Simulation summary

Compound & Symmetry & Theory & Result \\
\hline
hexagonal CsPu3F9 & P-6m2 & r²SCAN+U & E_form -3.8 eV/atom \\
orthorhombic GdI3·9H2O & Pmmn & r²SCAN+rVV10 shifted to the HSE06 gap & a-axis refractive index at 589 nm 1.65; index of refraction for b-polarized light (589 nm) 1.68; refractive index for 589 nm light polarised parallel to the c-axis 1.67 \\